DFT results

According to HSE06, NiCo₂O₄ (space group Imma) has a calculated least direct gap of 1.31 eV. At the HSE06 level, Ba₄CaMn₂MoO₁₂ (space group R3m) shows a calculated least direct gap of 3.34 eV. According to HSE06, CsRb₂PdF₅ (space group P4/mbm) has a calculated least direct gap of 4.72 eV, a calculated band gap with spin-orbit coupling of 4.60 eV and a calculated least direct gap with spin-orbit coupling of 4.62 eV. At the r2SCAN+rVV10 level, ScSbTe (space group Pnma) shows a calculated least direct gap of 0.51 eV and a calculated band gap with spin-orbit coupling of 0.05 eV. According to r²SCAN, KBiCd₂F₈ (space group Pmmm) has a calculated least direct gap of 4.80 eV and a calculated band gap with spin-orbit coupling of 4.24 eV. At the HSE06 level, FeSnWO₆ (space group C2/c) shows a calculated least direct gap of 1.91 eV and a calculated band gap with spin-orbit coupling of 1.84 eV. At the HSE06 level, KTlRuCl6 (space group C2) shows a calculated least direct gap of 1.67 eV. At the r²SCAN level, monoclinic TmO(OH) (remark: 4f levels left out) shows a calculated least direct gap of 4.81 eV. According to HSE06, Cs₂BaSn₂Se₄ (space group C2/m) has a calculated least direct gap of 1.31 eV, a calculated band gap with spin-orbit coupling of 1.18 eV and a calculated least direct gap with spin-orbit coupling of 1.28 eV. At the r2SCAN+rVV10 level, LiTlUTe₃ (space group Cmcm) shows a calculated least direct gap of 0.62 eV and a calculated band gap with spin-orbit coupling of 0.43 eV. At the HSE06 level, Ca₃Al₂Sb₄ (space group C2/c) shows a calculated least direct gap of 1.02 eV, a calculated band gap with spin-orbit coupling of 0.81 eV and a calculated least direct gap with spin-orbit coupling of 0.93 eV. According to HSE06, Fr₂VI₆ (space group R3̄m) has a calculated least direct gap of 0.86 eV.